{"compound": "WMoSSe3", "space_group": "P2/m", "system": "sheet, 1 layer", "method": "rVV10", "m_e* [m_e]": 0.48}
{"compound": "Zr3Ta3Ir2", "space_group": "R32", "method": "DFT-LDA", "remark": "doubtful: it includes the strain energy of another functional's geometry", "mixing enthalpy with respect to Pm-3n Zr3Ir and Pm-3n Ta3Ir [meV/atom]": 57.01}
{"compound": "Ni2AlB2", "space_group": "P2/m", "method": "r2SCAN meta-GGA", "cell volume per atom [A^3/atom]": 9}
{"compound": "rhombohedral Sb", "space_group": "R-3m", "system": "Ni substituting for Sb, 1 in 32", "method": "HSE06 hybrid DFT", "substitution energy [eV]": 1.2}
{"compound": "InGa3AlSb5(010) slab", "space_group": "Cm", "system": "8.8-Å-thick slab", "method": "HISS+SOC", "calculated min. direct gap [eV]": 1.304}
{"compound": "ilmenite NiTiO3", "space_group": "R-3", "system": "Lu substituting for Ti, 1 in 8", "method": "DFT (PBEsol)", "remark": "not the ground state", "net spin magnetic moment per cell [μB]": 15, "maximum atom-resolved spin moment [μB]": 1.490}
{"compound": "iridium dioxide", "space_group": "P42/mnm", "system": "Co incorporated on the Ir sublattice, 25% Co doping", "method": "HSE06 hybrid DFT", "average DOS within approximately ±0.4 eV of the Fermi level [states/eV per atom]": 0.316}
{"compound": "KHgC2N2I", "space_group": "Cmcm", "system": "neutral I-on-Hg antisite, 28-atom cell", "method": "r2SCAN meta-GGA", "calculated E_LUMO − E_HOMO [eV]": 0.000}
{"compound": "CoGa2", "space_group": "Fddd", "system": "Ni incorporated on the Co sublattice, substituted fraction x = 1/12", "method": "r2SCAN+rVV10", "remark": "doubtful: it includes the strain energy of another functional's geometry", "substitution energy [eV]": -0.5}
{"compound": "Nb5BSi3", "space_group": "P63/mcm", "system": "Ga incorporated on the B sublattice, substituted fraction x = 1/4", "method": "OFR2", "average DOS within approximately ±0.4 eV of the Fermi level [states/eV per atom]": 0.466}
{"compound": "PdPtNi6B4", "space_group": "Amm2", "method": "DFT (PBEsol)", "E_f [eV per atom]": -0.3}
{"compound": "WMo(010) slab", "space_group": "Amm2", "system": "8.9-Å-thick slab", "method": "r2SCAN meta-GGA", "remark": "doubtful", "average DOS within approximately ±0.2 eV of the Fermi level [states/eV per atom]": 0.828}